With HSE06, we obtain for PTaO4 (Cmmm) (+2% uniaxial strain along [010]) a computed band-gap energy of 0.00 eV.
With r2SCAN, we obtain for Gd3YNi4Sb4 (P-43m) (at 12 GPa) an electron band mass of 0.77 m_0.